LAK with a full core hole on r²SCAN geometries run on underdense amorphous InGaZnO4 of density 5.53 g/cm³, O atom (neighbours Ga at 1.82 Å (which has 4 O), Zn at 1.95 Å (4 O), Ga at 1.96 Å (3 O); 3.04 Å from the defect) at an O vacancy (charge 0; the missing O was bonded to 1 In and 2 Ga; nearest metals Ga at 1.5 Å, In at 1.7 Å, Ga at 2.5 Å, Zn at 3.3 Å and In at 3.4 Å), 1 eV line broadening, absolute energy scale set by the measured peak of ZnO (remark: not checked against measurements; a learned potential made the glass) finished: X-ray absorption cross-section σ at O K-edge peak 1 of 3 = 1.10 Mb, absolute height of the 2nd of 3 peaks in the oxygen K-edge absorption spectrum = 0.50 Mb, oxygen K-edge X-ray absorption cross section at peak 3 of 3 = 0.49 Mb
LAK with a full core hole on r²SCAN geometries run on amorphous In-Ga-Zn oxide (In:Ga:Zn = 1:4:1), O atom (neighbours Ga at 1.80 Å (which has 4 O), Ga at 1.92 Å (6 O), Ga at 1.93 Å (5 O)), defect-free, quenched sample 2, 1 eV broadening, energy scale calibrated to ZnO's measured peak (remark: not checked against measurements; a learned potential made the glass) finished: X-ray absorption cross-section σ at O K-edge peak 1 of 2 = 0.76 Mb, absolute height of the 2nd of 2 peaks in the oxygen K-edge absorption spectrum = 0.91 Mb